formula; system; theory; remark; net s spin on the atom (in its PAW sphere) [electrons]; net p spin on the atom (in its PAW sphere) [electrons]; net d spin on the atom (in its PAW sphere) [electrons]
amorphous InGaZnO4; "In atom (neighbours O at 2.10, 2.10, 2.12, 2.15 and 2.18 Å; nearest metal In at 3.19 Å; 4.06 Å from the defect) at interstitial H (charge 0; as H on metal; nearest metals Zn at 2.0 Å, Ga at 2.5 Å, Zn at 2.6 Å, Ga at 2.8 Å and Ga at 3.2 Å)"; LAK on r2SCAN geometries; "a learned potential made the glass; the structure isn't a minimum in HSE06; this form is never the stable one in HSE06"; 0.001; 0.004; 0.003